Simulation summary

| compound | space group | lab value | functional | remark | E_form [eV atom⁻¹] |
|---|---|---|---|---|---|
| orthorhombic ordered Cd2Se0.5S0.5Po | Ama2 | - | hybrid DFT (HSE06) | - | -0.6 |
| CoCuAl2 | Imm2 | - | DFT (PBEsol) | - | -0.3 |
| hexagonal Cu6CoNi | P-6m2 | - | PET-OMat-S (machine-learned potential) | - | 0.0 |
| La2PtP2 | P63/mmc | - | SevenNet-l3i5 (machine-learned potential) | - | -1.5 |
| Hf2SnSe6 | C2/m | - | hybrid DFT (HSE06) | doubtful: it includes the strain energy of another functional's geometry | -1.1 |
| cubic NaCa4Ta3O12 | Im-3m | - | DFT (r2SCAN) | - | -3.0 |
| TlNiScF6 | P312 | - | hybrid DFT (HSE06) | doubtful: it includes the strain energy of another functional's geometry | -3.1 |
| La2Pt2Ag | Cmmm | - | r2SCAN-L | doubtful: it includes the strain energy of another functional's geometry | -0.9 |
| FeNiLi2 | P4mm | - | optPBE-vdW | - | 0.1 |
| monoclinic BiAs3Te6 | P21/m | - | PET-MAD-S 1.6 (machine-learned potential) | - | -0.1 |
| monoclinic FeTi2Te4 | C2/m | - | vdW-DF-C09 | - | -0.5 |
| orthorhombic BaAl2B2O7 | Cmcm | - | DFT (PBEsol) | - | -2.9 |
| NbPt | P4/nmm | - | SCAN | - | -0.7 |
| cubic HfFeRhTl | F-43m | - | DFT (r2SCAN) | - | -0.1 |
| rhombohedral Zr3TaSe8 | R-3m | - | DFT-LDA | doubtful: it includes the strain energy of another functional's geometry | -1.2 |
| orthorhombic CuH2OCl | Pmma | - | hybrid DFT (HSE06) | doubtful: it relaxed to a cell whose proportions differ from the given one's by over 8% | -0.8 |
| orthorhombic Ag7Ga | Pmmm | - | hybrid DFT (HSE06) | doubtful: it includes the strain energy of another functional's geometry | 0.0 |
| rhombohedral Hg4Mg3Se2Te5 | R3m | - | SOGGA | - | -0.4 |
| Si5Ge4Sn | Imm2 | - | DFT (PBEsol) | - | 0.1 |
| Pd10SeS7 | P1 | - | DFT (r2SCAN) | - | -0.4 |
| orthorhombic TaFeN4 | P21212 | - | OFR2 | doubtful: it includes the strain energy of another functional's geometry | -0.3 |
| tetragonal cadmium titanate | I4/mcm | CdTiO3 (α): formation enthalpy = -294.42 kcal/mol (298 K) | WC | doubtful: it includes the strain energy of another functional's geometry | -2.4 |
| tetragonal CrAl3 | I4/mmm | CrAl3 (phase not stated): formation enthalpy = -12 kcal/mol (298 K) | DFT (PBEsol) | - | -0.1 |
| tetragonal titanium diselenide | P42/mnm | - | MACE-MPA-0 (machine-learned potential) | - | -1.0 |